Calculations on an added Na atom in a-MgAl2O4 (in charge state +1, mean value across supercells) with r2SCAN+rVV10 on r2SCAN geometries (remark: not checked against measurements; a learned potential made the glass) yield a migration barrier over 10 Å from the lowest-energy site of 2.50 eV.
With rev-vdW-DF2, we obtain for the surface dissociation step Ti(NH3)Cl* + * → Ti(NH2)Cl* + H* on N/Ti-terminated TiN(100) a N-H bond length in the transition state (breaking bond) of 1.35 angstrom, a TS imaginary mode frequency with a frozen slab (absolute value) of 1375 cm^-1, a q_Bader(ads) at the TS of 0.22 e and a ZPE correction to the forward barrier of -0.13 eV.
With ωB97M-V//PBE0-D3(BJ), we obtain for the gas-phase reaction Zr(NMe2)3(Me-amd) → Zr(NMe2)3 + Me-amd (Me-amd: N,N'-dimethylacetamidinato) (remark: not checked against measurements) a DH_298 (bond dissociation enthalpy) of 449.5 kJ mol⁻¹, a reaction Gibbs free energy at 298 K and 1 bar of 393 kJ mol⁻¹, a reaction Gibbs free energy at 500 K and 1 bar of 353 kJ mol⁻¹ and a reaction Gibbs free energy at 700 K and 1 bar of 313 kJ mol⁻¹.
With r2SCAN with semicore states, we obtain for an O atom (bonded to 1 In and 2 Ga at 1.85 to 2.24 Å) in InGaZnO4 in a low-density amorphous state at 4.75 g/cm³ (quenched structure 2, no defects) (remark: such values missed their lab check; a learned potential made the glass) a ¹⁷O C_Q of -4.93 MHz.
Calculations on the gas-phase reaction Si(CH3)3(OCH3) + Si(NH2)(OSiH3)3 → Si(CH3)3(NHSi(OSiH3)3) + CH3OH (second reactant: a molecular model of an amino group on oxide; surface modeled: silicon oxynitride) with transition-state theory with Eckart tunneling on ωB97M-V//ωB97X-D3(BJ) (remark: not checked against measurements) yield a log10(k∞/cm³ molecule⁻¹ s⁻¹) at 100 °C of -37.8, a log10(k∞/cm³ molecule⁻¹ s⁻¹) at 200 °C of -33.8, a log10(k∞/cm³ molecule⁻¹ s⁻¹) at 300 °C of -31.1 and a log10(k∞/cm³ molecule⁻¹ s⁻¹) at 400 °C of -29.2.
Calculations on the gas-phase reaction Mo(C6H6)2 → Mo(C6H6) + C6H6 with ωB97M-V//PBE0-D3(BJ) (remark: not checked against measurements; unsure, as CCSD(T) disagrees) yield a DH_298 (bond dissociation enthalpy) of 326.7 kJ mol⁻¹, a reaction Gibbs free energy at 298 K and 1 bar of 273 kJ mol⁻¹, a reaction Gibbs free energy at 500 K and 1 bar of 235 kJ mol⁻¹ and a reaction Gibbs free energy at 700 K and 1 bar of 199 kJ mol⁻¹.
Calculations on a Mg atom occupying a Si lattice site paired with a C atom occupying a Si lattice site in alpha-quartz SiO2 (q = -1, S = 1/2, approximately C1 symmetry) with PBEsol on HSE06 geometries yield a total spin-up minus spin-down population of the C atoms of 0.00 electrons, a total spin-up minus spin-down population of the Mg atoms of 0.00 electrons, a total spin-up minus spin-down population of the O atoms of 1.00 electrons and a total spin-up minus spin-down population of the Si atoms of 0.00 electrons.
With HSE06-D3(BJ)//r2SCAN+rVV10, we obtain for the reaction [C5H7O2]* + Ru(dmpd)2 → dmpd* + [C5H7O2]Ru(dmpd) (Ru(dmpd)2 = bis(2,4-dimethylpentadienyl)ruthenium) at a full inhibitor layer of acetylacetone (enol) (bound by Hacac + NH2* → C5H7O2* + NH3; 3.4 per nm²), less one molecule per cell, on NH2/NH-terminated amorphous Si3N4 (4.3 NH2/nm², 4.3 NH/nm²) (in-plane cell area 1.16 nm²) (remark: not checked against measurements; from a constrained structure, not a true saddle; its edge-sharing tetrahedra may be unusually reactive; one patch of a glass that a learned potential made; the slab has a lower form) a transition-state energy relative to the separated reactants of 6.70 eV and a barrier height measured from the adsorbed state of 7.51 eV.